{"compound": "pristine Si(001)(2×1)", "system": "band of the symmetric Si-H stretch of SiH2 bonded to C and Ge (one mode per cell) at the reacting site after the step SiH3CH3(g) → SiH2CH3* + H* (at neighbouring atoms of two dimers in one row (bare Ge and bare Ge)), 2.4 nm² cell", "method": "r2SCAN+rVV10", "remark": "the product may have lower forms", "mean length of the stretching bonds [Å]": 1.485, "Cartesian force constant between the bond's two atoms (along the bond) [eV/Å²]": 16.6}
{"compound": "Cu(111) surface, no adsorbates or surface termination groups", "system": "reaction MoOCl4 → MoOCl3* + Cl* (dissociative adsorption), 0.88 nm² cell", "method": "RPBE//r2SCAN+rVV10", "remark": "r2SCAN+rVV10 missed its lab check on barriers; a higher saddle may lie on the way; the saddle covers only a later part of the step", "activation barrier (from the start of the path) [eV]": -0.01, "transition-state energy (relative to the separated reactants) [eV]": -0.39, "reverse barrier [eV]": 0.07}
{"compound": "the aqueous cleavage of the Ti-O bond of Ti(OH)2F-OTi(OH)3 (a cluster model of TiO2) by H3PO4", "system": "3 further explicit waters, etchant at 1 mol/L, a path on which the metal first binds the new group", "method": "r2SCAN-D4/SMD//B3LYP-D4", "remark": "this method missed its lab check; the change with temperature is unreliable; rough, as its top isn't a saddle; the metal has fewer neighbors than in many solids, so may react far more easily than its film; the metal may hold too few waters; ωB97M-V's barriers on metals are below measured ones; forms with a further bridge, which can be much lower, were left out", "log10 of the Eyring rate per bond in s⁻¹ (80 °C, 1 mol/L of etchant)": 4.6, "log10 of the Eyring rate per bond in s⁻¹ (160 °C, 1 mol/L of etchant)": 6.2}
{"compound": "OH-terminated amorphous SiO₂ (4.1 OH nm⁻²)", "system": "HfCl4 adsorbed on a full inhibitor layer of CF3COOH (bound by CF3COOH + OH* → C2O2F3* + H2O; 3.4 per nm²), less one molecule per cell,, 1.45 nm² cell", "method": "transition-state theory on ωB97M-V//r2SCAN+rVV10", "remark": "not checked against measurements; one patch of a glass that a learned potential made; the slab has a lower form; with estimated vibrations", "Arrhenius activation energy of molecular desorption (250 °C) [eV]": 1.05, "log10 of the rate constant of molecular desorption in s⁻¹ (150 °C)": 5.2, "log10 of the rate constant of molecular desorption in s⁻¹ (250 °C)": 7.7, "log10 of the rate constant of molecular desorption in s⁻¹ (350 °C)": 9.3}
{"compound": "an isolated pair of neutral Zn and Ru atoms", "system": "lowest electronic state found, spin-unrestricted", "method": "scalar-relativistic r2SCAN", "net number of unpaired spins (2.2 Å apart)": 4, "net number of unpaired spins (2.4 Å apart)": 4}
{"compound": "electron-induced heterolytic cleavage AlCl(OH) → Al(OH)⁺ + Cl⁻ in the gas phase", "method": "PBE0-D3(BJ)//ωB97X-D3(BJ)", "remark": "not checked against measurements", "thermochemical threshold energy at 0 K [eV]": 8.47}
{"compound": "adsorbate-free W (110) facet", "system": "C atom (in C5H15N2Si; bonded to 3 H and N; one of 4 alike) of reacted SiMe2(NMe2)2 (split into C5H15N2Si (on W) and CH3 (on W)), coverage 0.88 per nm²", "method": "r2SCAN ΔSCF on r2SCAN+rVV10 geometries", "remark": "its lab check passed, but had no case like this; other products may be lower; the hole is probably overscreened in this small cell; a charge-transfer final state, so the main line may lie higher", "core-level C 1s binding energy (from the Fermi level, calibrated to one measured line) [eV]": 286.08}
{"compound": "formation of one Al adatom and one surface-bound acac ligand from Al(acac) adsorbed on Mo(110)", "system": "acac: acetylacetonate", "method": "rev-vdW-DF2", "remark": "this method puts whole depositions too far uphill", "reaction energy (each species adsorbed separately) [eV]": 0.21}
{"compound": "low-density non-crystalline InGaZnO₄ (mass density 5.24 g/cm³)", "system": "Ga atom (with a share of the trapped electrons; neighbours O at 1.86, 1.88 and 1.88 Å; nearest metal In at 2.70 Å; 3.15 Å from the defect) at interstitial H (charge -1; as a hydroxyl; nearest metals In at 2.4 Å, In at 2.5 Å, Zn at 2.6 Å, Zn at 2.8 Å and Ga at 3.1 Å)", "method": "HSE06 on r2SCAN geometries", "remark": "such values missed their lab check; a learned potential made the glass; metals trap two of the electrons, and in HSE06 such forms are almost never as stable as charge +1; includes a lasting rearrangement of the glass", "quadrupole coupling C_Q of ⁷¹Ga [MHz]": 12.7, "field-gradient asymmetry η": 0.39}
{"compound": "O-site N in amorphous In-Zn mixed oxide ([In]:[Zn] = 2:1)", "system": "at an O site originally bonded to Zn at 2.09 Å, In at 2.15 Å, In at 2.17 Å, In at 2.21 Å", "method": "HSE06 (relaxed in HSE06)", "remark": "a learned potential made the glass; not checked against measurements, and a related check on crystals missed; one site in one model; the glass itself moved as HSE06 relaxed it", "effective correlation energy U [eV]": -0.32}
{"compound": "single Y adatom on a free-standing pristine InSe monolayer", "system": "where it lands", "method": "r2SCAN+rVV10", "Bader charge of Y [e]": 1.75, "Hirshfeld moment of Y [μB]": 0.12, "net spin moment [μB]": 1, "shortest Y-Se distance [Å]": 2.71, "shortest Y-In distance [Å]": 2.89}
{"compound": "parallel heterobilayer of PtSe₂ on SnS₂ with AbC BcA stacking", "system": "sites lettered from the bottom, anions in capitals, strained to a common lattice", "method": "rev-vdW-DF2 with spin-orbit coupling", "remark": "not checked against measurements", "valence band maximum relative to the vacuum above (at Γ) [eV]": -5.640, "share of the valence band maximum on layer 1 from the bottom [%]": 0.00, "share of the valence band maximum on layer 2 from the bottom [%]": 100, "conduction band minimum relative to the vacuum above (at M) [eV]": -5.403, "share of the conduction band minimum on layer 1 from the bottom [%]": 96, "share of the conduction band minimum on layer 2 from the bottom [%]": 4}
{"compound": "an extra Al atom in amorphous WO3", "system": "charge +3, Fermi level at mid-gap, mean over cells' lowest sites", "method": "r2SCAN", "remark": "not checked against measurements; a learned potential made the glass", "solution energy (against bulk Al) [eV]": -8.20, "solution energy (against a free Al atom) [eV]": -11.78}
{"compound": "reaction RuCp(CO)2* → RuCp(CO)* + CO* on Ru(0001)", "method": "harmonic transition-state theory on rev-vdW-DF2", "remark": "this method missed its lab check on barriers", "log10 of the forward rate constant in s⁻¹ (200 °C)": 9.8, "log10 of the forward rate constant in s⁻¹ (300 °C)": 10.4, "log10 of the forward rate constant in s⁻¹ (400 °C)": 10.8, "log10 of the backward rate constant in s⁻¹ (300 °C, per site at unit coverages)": 8.6}
{"compound": "gas-phase dissociative ionization e⁻ + GaMe(SiMe3) → GaMe⁺ + SiMe3 + 2 e⁻", "method": "PBE0-D3(BJ)//ωB97X-D3(BJ)", "remark": "not checked against measurements", "thermochemical threshold energy at 0 K [eV]": 9.01}
{"compound": "Sn-on-Nb substitutional defect at the 180° ferroelectric domain wall parallel to (11-20) in R3c LiNbO₃", "system": "the Y wall, charge -1, defect at (0.5, 0.5, 0.5) of the non-polar parent's rhombohedral cell, one defect per 82 Å² of wall", "method": "r2SCAN on r2SCAN+rVV10 geometries", "remark": "not checked against measurements; uncorrected for its images' field, which can attract the wall", "barrier for the wall to step through the defect (easier direction) [eV]": 0.125, "barrier for the wall to step through the defect (harder direction) [eV]": 0.126, "highest overall climb for the wall to pass the defect (easier direction) [eV]": 0.381, "highest overall climb for the wall to pass the defect (harder direction) [eV]": 0.384}